Computed values

At the Miller's rule for second-harmonic generation (r²SCAN's χ⁽²⁾, scaled to HSE06's gap) level, Hf$_3$O$_8$Si (I$\bar{4}$2m, No. 121) shows an effective nonlinear coefficient d$_{eff}$ at 1064 nm in the optimum phase-matching direction of 1.43 pm/V.